Relaxed structures from a DFT study of the aqueous equilibrium [Ge(H2O)4]²⁺ + C2H3O2⁻ ⇌ [Ge(C2H4O2)(OH)(H2O)]⁺ + 2 H2O; ligand, in any protonation state: acetate

They can include metastable forms and fragments. Learned potentials proposed many of the starting structures.

A dissolved species (2 C, 1 Ge, 9 H and 5 O atoms, charge +1, singlet), relaxed in B3LYP-D4 in a continuum of water:
17
pbc="F F F"
Ge 0.085 -0.563 1.745
O -0.772 -0.571 0.005
C -0.433 -0.031 -1.135
C -1.385 -0.29 -2.266
O 0.599 0.647 -1.282
H -1.477 -1.377 -2.417
H -1.037 0.191 -3.188
H -2.382 0.089 -1.994
O 1.591 0.667 1.058
O -1.117 1.438 1.954
O 1.38 -2.168 0.755
H -0.905 1.926 2.767
H 1.356 0.8 0.072
H 2.124 -2.455 1.312
H -0.992 2.076 1.23
H 1.776 -1.922 -0.1
H 1.588 1.544 1.482

A dissolved species (2 C, 1 Ge, 9 H and 5 O atoms, charge +1, singlet), relaxed in B3LYP-D4 in a continuum of water:
17
pbc="F F F"
Ge -0.267 -1.042 1.346
O 1.353 0.239 0.363
C 1.557 0.504 -0.837
C 2.676 1.394 -1.273
O 0.823 0.002 -1.795
H 3.514 0.75 -1.589
H 2.372 2 -2.138
H 3.008 2.028 -0.443
O -0.655 -1.536 -0.415
O -2.424 -1.791 1.828
O -1.273 0.865 1.19
H -1.197 1.296 0.319
H -2.684 -1.626 2.75
H -1.562 -1.832 -0.594
H 0.136 -0.639 -1.389
H -2.226 0.829 1.392
H -3.151 -1.44 1.286

A dissolved species (2 C, 1 Ge, 7 H and 4 O atoms, charge +1, singlet), relaxed in B3LYP-D4 in a continuum of water:
14
pbc="F F F"
Ge 0.916 0.112 -1.929
O -0.713 0.077 -0.672
C -0.872 -0.445 0.465
C -2.209 -0.427 1.117
O 0.091 -1.034 1.096
H -2.113 -0.514 2.207
H -2.756 0.481 0.833
H -2.769 -1.3 0.741
O 1.929 -0.775 -0.625
O 1.402 1.899 -0.936
H 2.419 -1.539 -0.975
H 2.161 1.834 -0.325
H 0.942 -1.033 0.516
H 1.572 2.665 -1.514

A dissolved species (2 C, 1 Ge, 7 H and 4 O atoms, charge +1, singlet), relaxed in B3LYP-D4 in a continuum of water:
14
pbc="F F F"
Ge 0.366 2.096 0.14
O -0.509 0.542 0.844
C -0.263 -0.744 0.73
C -1.322 -1.638 1.3
O 0.766 -1.182 0.196
H -1.479 -1.383 2.359
H -1.038 -2.692 1.2
H -2.271 -1.45 0.773
O 2.052 0.985 -0.147
O -0.343 1.532 -1.752
H 1.748 0.013 -0.139
H -0.154 0.626 -2.062
H -0.117 2.134 -2.486
H 2.565 1.162 -0.957

A dissolved species with 12 outer waters (2 C, 1 Ge, 31 H and 16 O atoms, charge +1, singlet), relaxed in B3LYP-D4 in a continuum of water:
50
pbc="F F F"
Ge 0.074 -2.763 -1.797
O -1.455 -2.407 -0.399
C -1.584 -2.848 0.783
C -2.704 -2.363 1.639
O -0.76 -3.695 1.285
H -2.417 -1.371 2.027
H -3.613 -2.236 1.037
H -2.875 -3.042 2.482
O 0.783 -4.015 -0.584
O 1.094 -1.254 -0.997
H 1.769 -4.016 -0.424
H 0.924 -1.016 0.019
H 0.006 -3.918 0.555
H 1.058 -0.391 -1.526
O 3.216 0.65 1.429
H 2.978 1.387 0.819
H 3.597 -0.032 0.835
O 1.102 1.022 -2.276
H 0.193 1.448 -2.253
H 1.368 0.985 -3.208
O 3.439 -4.104 -0.116
H 3.727 -3.161 -0.171
H 3.615 -4.371 0.799
O -2.667 0.127 -0.772
H -3.641 0.036 -0.647
H -2.307 -0.782 -0.766
O -0.223 3.393 0.321
H 0.734 3.253 0.146
H -0.33 4.324 0.626
O -1.287 1.105 1.45
H -1.842 0.782 0.703
H -0.923 1.962 1.128
O -0.656 5.986 1.188
H -0.117 6.238 1.955
H -0.454 6.659 0.519
O -1.263 2.181 -1.95
H -1.824 1.458 -1.585
H -0.996 2.71 -1.163
O 0.784 -0.634 1.409
H 0.036 0.022 1.462
H 1.616 -0.12 1.557
O 2.343 2.582 -0.377
H 2.981 3.212 -0.745
H 2.017 2.051 -1.144
O -5.388 -0.059 -0.379
H -5.59 -0.406 0.505
H -5.824 -0.678 -0.986
O 3.866 -1.4 -0.439
H 4.46 -1.157 -1.167
H 2.959 -1.332 -0.807
